Calculations on Ti2Co3Pt3 in Pmmm with DFT (r2SCAN) yield a density of 13.28 g/cm³, an energy above competing phases of 6 meV/atom, a cohesive energy of 5.70 eV/atom and a states at Fermi level of 0.30 per eV per atom.